Computed values

B1 silver bromide(001) slab, thickness t = 14.6 Å
functional: PBE
ionisation energy: 5.43 eV
experimental value: AgBr (Fm-3m): ionisation energy = 6 eV (photoemission threshold)

SiO2 (space group I-4), (110) surface, 12.3 Å film
functional: LDA
ionisation energy: 8.05 eV
experimental value: SiO2 (amorphous): ionisation energy = 9.4 eV